{"compound": "Ge dangling bond (backed by two Si and one Ge) with N in place of the Ge near the interface of SiO2 on relaxed Si0.5Ge0.5(001)", "system": "depth in Si0.5Ge0.5 = 0.5 Å, relative to interface 2", "method": "r2SCAN", "remark": "one site in one model; not checked against measurements", "passivation reaction energy (negative if exothermic) exchanging atoms with N2 molecules and Ge (Fermi level at mid-gap of Si0.5Ge0.5) [eV]": -0.60}
{"compound": "amorphous oxide of In and Zn in the atomic ratio 5:1", "system": "O atom (bonded to 4 In and 1 Zn at 2.05 to 2.37 Å), quenched, defect-free, sample ID 4", "method": "HSE06 on r2SCAN geometries", "remark": "such values missed their lab check; a learned potential made the glass; the sign means little, as η is near 1", "¹⁷O quadrupole coupling C_Q (eQV_zz/h) [MHz]": -1.81}
{"compound": "hydrogen-terminated germanium (111) with one Ge-H bond per top-layer atom", "system": "etch step (*Ge)GeH2F → *GeH + GeHF(g) (GeHF leaving), 1.25 nm² surface cell", "method": "transition-state theory on HSE06-D3(BJ)//r2SCAN+rVV10 with a CCSD(T) cluster correction", "remark": "r2SCAN+rVV10 missed its lab check on barriers", "log10 of the barrier-crossing rate constant in s⁻¹ at 25 °C": -16.8, "log10 of the barrier-crossing rate constant in s⁻¹ at 250 °C": -4.0, "log10 of the barrier-crossing rate constant in s⁻¹ at 600 °C": 2.8}
{"compound": "amorphous HfO2/amorphous InGa3Zn2O8 heterostructure", "system": "O atom (bonded to 1 N at 1.26 Å and 1 Zn at 1.96 Å with an angle of 110°; bonded to the added N; 0.5 Å into the amorphous InGa3Zn2O8 from the interface) at an O vacancy with added N (charge +4; spin moment 1 μB; 0.3 Å into the amorphous HfO2 from the interface) in a stack", "method": "HSE06 ΔSCF", "remark": "atoms' shifts narrowly missed their lab check; one small model of the interface; the mean of any spin-split line; includes a wider rearrangement of the stack; atoms move off their sites", "oxygen 1s binding energy minus its average over the interior of the amorphous InGa3Zn2O8 lacking the defect [eV]": 1.74}